We ran PBE on HfSi$_{8}$Ti$_{2}$Zr (Cm) (remark: doubtful: it includes the strain energy of another functional's geometry) and found that its alloy formation enthalpy from the Amm2 parent compounds HfTiSi$_{4}$ and ZrTiSi$_{4}$ is -0.224 meV atom⁻¹.